First-principles data

We ran perturbation theory (r2SCAN) on Ca<sub>2</sub>I<sub>2</sub>Po (R-3m) (temperature: 300, bands: hse06, carriers: holes, doping: 19) and found that its ε<sub>inf</sub> specified in the AMSET settings is 4.5.
We ran r2SCAN with independent particles and G0W0's gap, where absorption reaches 1 per μm on LiMoO<sub>6</sub>Ta (P2<sub>1</sub>/c) (gap: G0W0, wavelength: 285, thickness: 500) (remark: by direct transitions alone, 0.10 eV above the indirect gap) and found that its photon energy at which the absorption coefficient reaches 1 μm⁻¹ is 3.86 eV.
We ran r2SCAN on PtSr (Pm-3m) and found that its mass density is 9.58 g/cm3, its energy relative to competing phases is 113 meV atom⁻¹, its atomization energy per atom is 4.53 eV atom⁻¹ and its Fermi-level density of states is 0.14 per eV per atom.
We ran r2SCAN on CaCdO<sub>6</sub>Ti<sub>2</sub> (R3) and found that its E<sub>form</sub> is -2.97 eV atom⁻¹.